Computed values

| Crystal | Space group | Case | Theory | Remark | Result |
|---|---|---|---|---|---|
| ScSbSe2Te | R3m, #160 | - | DFT-LDA | - | energy of formation -0.93 eV/atom |
| Ta2Si2CGe3 | Cmm2, #35 | - | r2SCAN+rVV10 | doubtful: it includes the strain energy of another functional's geometry | energy of formation 0.28 eV/atom |
| PdAu | Imm2, #44 | - | r2SCAN meta-GGA | - | energy of formation -0.09 eV/atom |
| BaSrTi2O6 | P4/mmm, #123 | - | DFT (PBEsol) | doubtful | hole mass (harmonic mean over directions) 1.141 m_e |
| ordered In0.4Al0.6As | R3m, #160 | - | PBE+SOC | - | hole mass (harmonic mean over directions) 0.147 m_e |
| V2WRe | Fm-3m | - | DFT (PBEsol) | - | density of states within about 0.2 eV of the Fermi level 0.429 states/eV per atom; mean Fermi velocity 7.011 10⁵ m/s; shear modulus (Hill average) 124.8 GPa; Young's modulus (Hill average) 327.1 GPa; elastic constant C11 494.4 GPa; elastic constant C12 184.0 GPa |
| HfGeO4 | Pmn2_1, #31 | at 20 GPa | r2SCAN meta-GGA | - | lattice constant a 3.009 Å; lattice constant b 9.087 Å; lattice constant c 4.433 Å; density 8.635 g/cm³; mean distance to the nearest neighbour 1.895 Å; mean distance from the Ge site to its 6 nearest neighbours 1.882 Å |
| Nb3AlC2 | P6_3/mmc, #194 | +2% biaxial strain in the (0001) plane | r2SCAN meta-GGA | - | density of states within about 0.4 eV of the Fermi level 0.330 states/eV per atom; energy relative to the unstrained cell 13.44 meV/atom; mean in-plane stress, positive in tension 7.784 GPa |
| PdAu6Cu2Sn3 | P-3m1, #164 | at 6 GPa | DFT (PBEsol) | - | density 14.74 g/cm³; mean distance to the nearest neighbour 2.681 Å; mean distance from the Au site to its first shell of neighbours 2.939 Å |
| Mn3Co20P6 | Fm-3m, #225 | - | DFT (PBE) | - | largest spin moment on one atom 3.570 μB |
| PbGe3 | R3m | on the lattice of SnGe3 | DFT-LDA | - | theoretical band gap 0.00 eV |
| PtNi3Si4 | Pm | - | DFT-LDA | doubtful: it includes the strain energy of another functional's geometry | energy of formation -0.62 eV/atom |
| B2NP | P3m1 | - | HSE06 hybrid DFT | - | theoretical band gap 1.19 eV |
| NaGaSeTe | P4/mmm, #123 | - | vdW-DF-C09 | - | theoretical band gap 0.00 eV |
| MnFe | P4/mmm | +2.4% uniaxial strain along [001] | MACE-MPA-0 (machine-learned potential) | - | volume 10.9 Å³/atom |
| HfZr2TiO8 | P2 | - | GLLB-SC | - | theoretical band gap 5.51 eV |